With DFT (r2SCAN), we obtain for TiSi (Cmcm, no. 63) an enthalpy of formation of -0.79 eV per atom. When TiSi (orthorhombic, Pnma) is measured, the formation enthalpy is -39.2 kcal/mol.

With r²SCAN+rVV10, we obtain for GeTeSe4 (P21/m, no. 11) an enthalpy of formation of -0.13 eV per atom.

Calculations on WMn2B4 (Immm) with DFT (r2SCAN) yield a mass density of 9.37 g cm⁻³, an energy relative to competing phases of 37 meV per atom, a cohesive energy of the solid of 5.99 eV per atom and a N(EF) of 0.29 per eV per atom.

Calculations on the Mn2Cu3Ga (01-15) surface (R-3m, no. 166) with DFT (r2SCAN) yield a WF of 4.42 eV.

Calculations on Sr2CoPdAs2 (P-6m2, no. 187) with DFT (PBEsol) yield an enthalpy of formation of -0.74 eV per atom.

With DFT (r2SCAN), we obtain for Nb2V5MnSiB4 (I4cm, no. 108) a volume of 11.1 Å3/atom.

Calculations on Sc2SnO5 (C2/c) (no spin) with r²SCAN+rVV10 yield a calculated minimum direct band gap of 4.66 eV.

Calculations on CuTiSe2 (P3m1, no. 156) with r²SCAN+rVV10 yield an enthalpy of formation of -0.84 eV per atom.

Calculations on CrMnAsF (P2/m) with r²SCAN+rVV10 yield a magnetic moment per atom of 0.08 μ_B/atom.

Calculations on the ScOBr (001) surface (P4/nmm, no. 129) with r²SCAN+D4 yield a surface formation energy of 0.11 J/m².

Calculations on SiN2 (Pa-3, no. 205) with DFT (r2SCAN) yield a modulus of rigidity of 372 GPa and an E of 828 GPa.

With DFT (r2SCAN), we obtain for ScMg3W6Si8 (P1, no. 1) an incompressibility of 178 GPa.